DFT results

Task: estimate the r2SCAN result for the Cu_Sr–Sr_Cu double antisite in Cu2SrO2 (space group I41/amd) (charge: 0) (remark: ends as another defect, in which an exchanged atom lies far from the site that it was given).
Answer: formation energy of a close antisite pair 2.07 eV